Computed values

Crystal, Case, Functional, Remark, Result
Cl/Si(110), "reaction SiH4(g) + Cl* → SiH3* + HCl(g) (exchange with a surface group; the two bonds swap partners) at a surface Si atom, 1.25 nm² supercell", RPBE//r2SCAN+rVV10, not checked against measurements; includes the strain of a crowded layer, "activation barrier (from the adsorbed state) 4.25 eV; transition-state energy (relative to the separated reactants) 4.33 eV; reverse barrier (from the adsorbed products) 3.47 eV; overall barrier (largest rise from any state to a later one, desorption included) 4.33 eV"
hydroxylated m-ZrO₂(1̄11) with 4.5 bridging OH/nm², "reaction O-H* + butanal → O-(butanal·H)*, surface cell area 1.33 nm²", optB88-vdW//r2SCAN+rVV10, r2SCAN+rVV10 missed its lab check on barriers; includes a rearrangement of the surface, activation barrier (from the adsorbed state) 0.77 eV
amorphous HfO2 with 6.7 OH per nm², "reaction BCl3 → BCl2* + Cl*, 1.19 nm² cell", ωB97M-V//r2SCAN+rVV10, r2SCAN+rVV10 missed its lab check on barriers; includes a surface proton's move; one patch of a glass that a learned potential made; other bonds change too, activation barrier (from the adsorbed state) 0.13 eV
"Si0.5Ge0.5(100)-(2×1), with one H on each dimer atom", "etch step (*Ge)(*GeH)(*Si)SiH + H2O(g) → (*Ge)(*GeH)(*Si)Si(OH) + H2(g) (H2O replacing H), at a site where one Si atom starts bonded to H at 1.49, Si at 2.36, Ge at 2.40, Ge at 2.45 Å, 1.22 nm² cell", ωB97M-V//r2SCAN+rVV10 with a CCSD(T) cluster correction, r2SCAN+rVV10 missed its lab check on barriers; one random arrangement of the alloy, "activation barrier (from the adsorbed state) 1.88 eV; transition-state energy (relative to the separated reactants) 1.63 eV; reverse barrier (from the adsorbed products) 2.26 eV; overall barrier (largest rise from any state to a later one, desorption included) 1.88 eV"